Computed values

At the ωB97M-V//ωB97X-D3(BJ) level, the gas-phase dissociation LuBr3⁺ → LuBr2 + Br⁺ (remark: not checked against measurements) shows a ΔE_diss(0 K) of 6.18 eV.